DFT results

Formula	Space group	Case	Functional	Remark	Formation energy [eV/atom]	experimental value
Ti3MoN2	#44	-	DFT-PBEsol	-	-1.2	-
AlB3As4	#215	-	DFT-PBEsol	-	0.1	-
TaNb2N3	#38	-	rev-vdW-DF2	doubtful: it includes the strain energy of another functional's geometry	-1.4	-
B1 lithium hydride	-	-	DFT-r2SCAN	-	-0.5	formation enthalpy -90.54 kJ/mol, or -0.4692 eV/atom (298.15 K)
ordered WSe0.25S1.75	#160	-	rev-vdW-DF2	doubtful: it includes the strain energy of another functional's geometry	-1.0	-
titanium dioxide (TiO2)	#62	-	DFT-PBEsol	-	-3.1	TiO2 (phase not stated): formation enthalpy -944.7 kJ/mol (298 K)
YLuAl2O6	#155	-	DFT-PBEsol	doubtful	-3.5	-
In2GaAl4PAs6	#8	-	DFT-r2SCAN	doubtful: it includes the strain energy of another functional's geometry	-0.5	-
Sb3GaSe2S2Te2	Cm	-	r2SCAN+D4	-	-0.3	-
ordered Sn0.75Ge0.25O2	#71	-	vdW-DF-cx	doubtful: it includes the strain energy of another functional's geometry	-1.8	-
Pb2Si4C3Ge3	#8	-	r2SCAN+D3(BJ)	doubtful: it includes the strain energy of another functional's geometry	0.4	-
FeAl	Pm-3m	-	DFT-r2SCAN	doubtful: it includes the strain energy of another functional's geometry	-0.1	formation enthalpy -50 kJ/mol (B2)
In2TeSe	P63mc	-	rev-vdW-DF2	-	-0.4	-
HfSiO4	I41/amd	-	DFT-PBE	-	-3.2	formation enthalpy -2050.6 kJ/mol (hafnon (zircon structure), 298 K, drop solution calorimetry)
4H-SiC	P63mc	-	DFT-r2SCAN	doubtful: it includes the strain energy of another functional's geometry	-0.4	formation enthalpy -0.345 eV/atom (4H)
SnGeSe2	Pmc21	sheet, 1 layer	rev-vdW-DF2	-	-0.2	-
Mn2CoNiP2	#11	-	revPBE	doubtful: it includes the strain energy of another functional's geometry	-0.5	-
Hf2GeN2O3	Cmc21	-	r2SCAN+rVV10	-	-2.2	-
Cu6GaSn	#187	-	DFT-PBEsol	-	-0.1	-
CdZnSnO4	Pmc21	-	rSCAN	doubtful: it includes the strain energy of another functional's geometry	-1.6	-
K2Pt4Se3S3	#8	-	MACE-MPA-0 (machine-learned potential)	-	-0.7	-
Mo3CP2	#155	-	DFT-PBEsol	-	-0.4	-
TaMo2N3	Pmm2	-	DFT-PBEsol	doubtful: it includes the strain energy of another functional's geometry	-1.0	-
CsCl-type nickel monoaluminide	-	-	DFT (LDA)	doubtful: it includes the strain energy of another functional's geometry	-0.7	formation enthalpy -118.5 kJ/mol (298 K)